Calculated properties

r²SCAN+rVV10 shifted to the HSE06 gap predicts that C19H17N in P21 has an index of refraction along b at a wavelength of 589 nm of 1.77, a n (λ = 589 nm, E nearly ⊥ ab) of 1.86 and an index of refraction at 589 nm along a principal axis tilted 3° from a of 2.07.
r²SCAN+rVV10 shifted to the HSE06 gap predicts that triclinic C4H8Br4STe in P-1, #2 has an index of refraction at 589 nm along a principal axis tilted 31° from a of 2.36, a 589 nm refractive index for polarization 25° off the c-axis of 2.44 and a refractive index at 589 nm in a direction 40° from the b axis of 2.52.
r²SCAN+U shifted to the HSE06 gap gives LiMn3F7 in Cmcm a n (E ∥ a, λ = 589 nm) of 1.51, an index of refraction along b at a wavelength of 589 nm of 1.52 and a refractive index n in the crystallographic c direction at λ = 589 nm of 1.52.
r²SCAN shifted to the HSE06 gap gives trigonal NaCuCdS2 in P3m1, #156 a refractive index at 589 nm (E ⊥ c) of 2.41 and a refractive index n in the crystallographic c direction at λ = 589 nm of 2.37.
r²SCAN+U shifted to the HSE06 gap gives NiSb2O6 in P321 a refractive index at 589 nm (E ⊥ c) of 2.17 and a refractive index n in the crystallographic c direction at λ = 589 nm of 2.12.
r²SCAN+U shifted to the HSE06 gap predicts that ε-FeO(OH) has a n (E ∥ a, λ = 589 nm) of 2.23, an index of refraction along b at a wavelength of 589 nm of 2.20 and a refractive index n in the crystallographic c direction at λ = 589 nm of 2.30. In the lab, FeO(OH) (goethite, Pnma) shows a refractive index of 2.393 (at 589 nm) and a refractive index of 2.4 (at 589 nm).
r²SCAN shifted to the HSE06 gap gives tetragonal LuAgS2 in I4_1/amd, #141 a refractive index at 589 nm (E ⊥ c) of 2.82 and a refractive index n in the crystallographic c direction at λ = 589 nm of 2.63.
r²SCAN+rVV10 shifted to the HSE06 gap predicts that Rb2CdSnTe4 in I-42m has a refractive index at 589 nm (E ⊥ c) of 2.90 and a refractive index n in the crystallographic c direction at λ = 589 nm of 3.31.
r²SCAN shifted to the HSE06 gap gives NaCu4O(PO4)2Cl in P21/c a 589 nm refractive index for polarization 33° off the c-axis of 1.85, an index of refraction at 589 nm along a principal axis tilted 52° from a of 1.89 and an index of refraction along b at a wavelength of 589 nm of 1.90.
r²SCAN+U+rVV10 shifted to the HSE06 gap predicts that monoclinic MnScCl5 in C2/c, #15 has an index of refraction at 589 nm along a principal axis tilted 11° from a of 1.83, an index of refraction along b at a wavelength of 589 nm of 1.83 and a 589 nm refractive index for polarization 19° off the c-axis of 1.86.
r²SCAN+U shifted to the HSE06 gap gives NaMn3(HPO4)2(PO4) in C2/c a 589 nm refractive index for polarization 51° off the c-axis of 1.65, an index of refraction at 589 nm along a principal axis tilted 27° from a of 1.66 and an index of refraction along b at a wavelength of 589 nm of 1.69.
r²SCAN+rVV10 shifted to the HSE06 gap gives monoclinic K2ThSe3 in C2/m, #12 a refractive index n for 589 nm light polarised normal to (001) of 2.25, an index of refraction along b at a wavelength of 589 nm of 2.36 and a n (E ∥ a, λ = 589 nm) of 2.37.
r²SCAN shifted to the HSE06 gap gives Na4Zr2Ge3O12 in R-3c a refractive index at 589 nm (E ⊥ c) of 1.76 and a refractive index n in the crystallographic c direction at λ = 589 nm of 1.73.
r²SCAN+U shifted to the HSE06 gap predicts that triclinic ZnCo(PO4)(OH) in P-1, #2 has a 589 nm refractive index for polarization 8° off the c-axis of 1.66, an index of refraction at 589 nm along a principal axis tilted 34° from a of 1.67 and a refractive index at 589 nm in a direction 38° from the b axis of 1.69.
r²SCAN+rVV10 shifted to the HSE06 gap gives rhombohedral KAg2Zn2Cl7 in R32, #155 a refractive index at 589 nm (E ⊥ c) of 1.62 and a refractive index n in the crystallographic c direction at λ = 589 nm of 1.56.
r²SCAN+rVV10 shifted to the HSE06 gap predicts that monoclinic Rb2TbErTe4 in P2/m, #10 has a refractive index n for 589 nm light polarised normal to (001) of 2.58, a n (E ∥ a, λ = 589 nm) of 2.86 and an index of refraction along b at a wavelength of 589 nm of 2.86.